Calculated properties

Formula, Symmetry, Case, Theory, Remark, Result, measured
Sn₃InAu₄, Pmm2, lattice fixed to that of Au₄AgSn₃, WC, -, DOS within ~0.2 eV of EF 0.324 states/eV per atom, -
PbGe, P63mc, on the lattice of SnGe, BLYP, -, DOS within ~0.2 eV of EF 0.095 states/eV per atom, -
CuNiRhHf, Pmmm, ε_biax = +1.6% in the (001) plane, DFT (LDA), -, DOS within ~0.2 eV of EF 0.273 states/eV per atom; mean Fermi speed 3.077 10⁵ m/s; avg. in-plane stress (+ = tension) 4.618 GPa, -
CuNiRuTa, Pmmm, lattice fixed to that of TaRuPtCu, AM05, -, DOS within ~0.2 eV of EF 0.252 states/eV per atom; maximum spin magnetic moment on a single atom 0.000 μB, -
VNb₂HfC₄, I4/mmm, -, r²SCAN+D3(BJ)-ATM+SOC, -, DOS within ~0.2 eV of EF 0.377 states/eV per atom, -
Co₄ZrSc, F4̄3m, -, DFT-PBEsol, -, DOS within ~0.2 eV of EF 1.063 states/eV per atom; Hill shear modulus 88.99 GPa; VRH Young's modulus 231.7 GPa; stiffness matrix element C11 285.9 GPa; stiffness matrix element C12 149.7 GPa; stiffness matrix element C44 106.4 GPa, -
Ga₂Fe₂S₅, P3̄m1, uniaxial strain ∥ [112̄0]: +1.2%, PBEsol+SOC, not the ground state, DOS within ~0.2 eV of EF 0.814 states/eV per atom; maximum spin magnetic moment on a single atom 3.252 μB; maximum absolute m_orb over all atomic sites 0.111 μB, -
InAg₃Zr₄, P4/mmm, -, DFT-PBEsol, -, DOS within ~0.2 eV of EF 0.921 states/eV per atom, -
WSi, P4/nmm, -, DFT (LDA), -, DOS within ~0.2 eV of EF 0.242 states/eV per atom; mean Fermi speed 4.745 10⁵ m/s, -
Pt₂MoS₆, C2/m, -, DFT-r2SCAN, -, DOS within ~0.2 eV of EF 0.156 states/eV per atom; spin polarization around the Fermi energy 91.98 %; maximum spin magnetic moment on a single atom 1.497 μB, -
Cd₅SSe₂Te₂, I4mm, -, DFT-r2SCAN, -, DOS within ~0.2 eV of EF 0.121 states/eV per atom, -
ZnZr₃, Pm3̄n, -, DFT-PBEsol, -, DOS within ~0.2 eV of EF 0.875 states/eV per atom; Hill shear modulus 57.40 GPa; VRH Young's modulus 145.8 GPa; stiffness matrix element C11 206.3 GPa; stiffness matrix element C12 55.29 GPa; stiffness matrix element C44 47.73 GPa, -
As₃GaN₄, P3m1, -, LAK, -, DOS within ~0.2 eV of EF 0.129 states/eV per atom, -
AlHf4N4, I4/m, -, TPSS, -, DOS within ~0.2 eV of EF 0.432 states/eV per atom, -
W2Co3Al, Cmmm, -2.4% biaxial strain in the (001) plane, DFT-PBEsol, -, DOS within ~0.2 eV of EF 0.882 states/eV per atom; E_strain 20.21 meV per atom; avg. in-plane stress (+ = tension) -10.33 GPa, -
TaHfC₂, R3̄m, -, DFT-PBEsol, -, "DOS within ~0.2 eV of EF 0.277 states/eV per atom; mean Fermi speed 7.454 10⁵ m/s; ħω_p (directional average) 6.271 eV; intraband plasma frequency ωp (E ∥ ab) 6.176 eV; intraband plasma energy for polarisation parallel to the c axis 6.457 eV; product of resistivity and electron mean free path, averaged over directions 10.15 10⁻¹⁶ Ω m²", -
GaAg₃La, I4mm, -, MS1, -, DOS within ~0.2 eV of EF 0.660 states/eV per atom, -
Pd₃W, I4/mmm, uniaxial strain ∥ [110]: +1%, HISS, -, DOS within ~0.2 eV of EF 0.447 states/eV per atom; mean Fermi speed 5.810 10⁵ m/s; E_strain 1.342 meV per atom; uniaxial stress (tension positive) 2.867 GPa, -
WRu2Cu, Cmcm, -, TM, -, DOS within ~0.2 eV of EF 0.741 states/eV per atom, -
D019 Fe3Sn, P63/mmc, +1% uniaxial strain along [1-100], r²SCAN+rVV10, -, DOS within ~0.2 eV of EF 0.542 states/eV per atom; spin polarization around the Fermi energy -32.24 %; maximum spin magnetic moment on a single atom 2.782 μB; E_strain 0.726 meV per atom; uniaxial stress (tension positive) 1.560 GPa, "unstrained Fe3Sn (D0_19, P63/mmc): ordered moment = 2.27 μB (for Fe, 77 K)"
In₃CuRh₂Mg₃, P6̄2m, -, DFT-HSE06, -, DOS within ~0.2 eV of EF 0.331 states/eV per atom, -
Ta2NbVN4, Pmm2, -, HSEsol, -, DOS within ~0.2 eV of EF 0.032 states/eV per atom, -
Al₂GaAuLa, Imm2, -, DFT-r2SCAN, -, "DOS within ~0.2 eV of EF 0.244 states/eV per atom; ħω_p (directional average) 4.202 eV; product of resistivity and electron mean free path, averaged over directions 22.37 10⁻¹⁶ Ω m²", -
ZnY₂Si, Amm2, -, HSE12, -, DOS within ~0.2 eV of EF 0.594 states/eV per atom; mean Fermi speed 3.053 10⁵ m/s, -
Ru2N, P63/mmc, -, DFT-PBEsol, -, DOS within ~0.2 eV of EF 0.892 states/eV per atom, -
VHf₃CN₃, Pmmm, -, SCAN+rVV10, doubtful, DOS within ~0.2 eV of EF 0.253 states/eV per atom; maximum spin magnetic moment on a single atom 2.127 μB, -
TiZrTe₄, P2/m, +3.6% shear deformation between [010] and [100], LDA (VWN), doubtful, DOS within ~0.2 eV of EF 0.381 states/eV per atom, -
Pd₄TaMg₃, P4/mmm, lattice fixed to that of Mg₃HfPd₄, TPSS, -, DOS within ~0.2 eV of EF 0.664 states/eV per atom, -
NiAs-type CuSn, -, +1.5% shear deformation between [0001] and [112̄0], DFT-PBEsol, -, DOS within ~0.2 eV of EF 0.329 states/eV per atom; mean Fermi speed 11.51 10⁵ m/s; E_strain 0.672 meV per atom; shear stress 0.810 GPa, -
CuSrAsF, P4/nmm, +3.38% shear deformation between [100] and [001], HSEsol, -, DOS within ~0.2 eV of EF 0.287 states/eV per atom; E_strain 2.606 meV per atom; shear stress 1.428 GPa, -
AlZnTa₂, Amm2, ε_biax = +1% in the (001) plane, DFT-HSE06, -, DOS within ~0.2 eV of EF 0.346 states/eV per atom; mean Fermi speed 4.738 10⁵ m/s; E_strain 3.518 meV per atom; avg. in-plane stress (+ = tension) 3.330 GPa, -
HgNaRbF₆, P312, lattice fixed to that of CsNaHgF₆, SOGGA, -, DOS within ~0.2 eV of EF 1.230 states/eV per atom, -